Simulation summary

Q: What does DFT (r2SCAN) give for Cl diffusion along the Σ13 (431)[-111] symmetric tilt grain boundary in fcc Cu (remark: this method missed its lab check)?
A: The energy of the substitutional Cl above the most stable state of Cl there is 0.01 eV, the energy of the pair of substitutional Cl and a vacancy on Cu sites above the most stable state of Cl there is 0.00 eV and the energy of the Cl interstitial or interstitialcy above the most stable state of Cl there is 0.12 eV.

Task: estimate the DFT-PBEsol result for Cl diffusion along the coincidence interface of Cu(111) with Ta-terminated trigonal Ta2N(0001) (13:9 surface unit cells, twist angle 13.9°, in-plane strain in Ta2N of -1.2% and -1.2%) (remark: the same calculation in r2SCAN missed its lab check; an idealized interface).
Answer: energy of the substitutional Cl above the most stable state of Cl there 0.37 eV and energy of the pair of substitutional Cl and a vacancy on Cu sites above the most stable state of Cl there 0.00 eV

Q: What does DFT-PBEsol give for Cl grain-boundary diffusion in the Σ = 11 (113)[1-10] symmetric tilt GB of FCC Au (remark: the same calculation in r2SCAN missed its lab check)?
A: The energy of the substitutional Cl above the most stable state of Cl there is 0.10 eV, the energy of the pair of substitutional Cl and a vacancy on Au sites above the most stable state of Cl there is 0.00 eV and the energy of the Cl interstitial or interstitialcy above the most stable state of Cl there is 1.71 eV.

Q: What does RPBE give for Cl diffusion along the coincidence interface of Cu(111) with C-terminated 3C-SiC(-1-1-1) (matched at 13:9 surface cells, rotated by 13.9°, SiC strained by -1.4% and -1.4%) (remark: the same calculation in r2SCAN missed its lab check; an idealized interface)?
A: The energy of the substitutional Cl above the most stable state of Cl there is 0.25 eV and the energy of the pair of substitutional Cl and a vacancy on Cu sites above the most stable state of Cl there is 0.00 eV.

Task: estimate the DFT (r2SCAN) result for Cl diffusion along the Cu(111)/Al-terminated α-Al2O3(0001) coincidence interface (13:4 surface unit cells, twist angle 13.9°, in-plane strain in Al2O3 of -4.2% and -4.2%) (remark: this method missed its lab check; an idealized interface; the cell's two interfaces act on each other across the thin layer).
Answer: energy of the substitutional Cl above the most stable state of Cl there 0.27 eV

Q: What does DFT-PBEsol give for Cl diffusion along the coincidence interface of Rh(111) with N-terminated WC-type TaN(0001) (16:13 surface unit cells, twist angle 13.9°, in-plane strain in TaN of 1.5% and 1.5%) (remark: the same calculation in r2SCAN missed its lab check; an idealized interface)?
A: The energy of the substitutional Cl above the most stable state of Cl there is 0.00 eV and the energy of the pair of substitutional Cl and a vacancy on Rh sites above the most stable state of Cl there is 0.06 eV.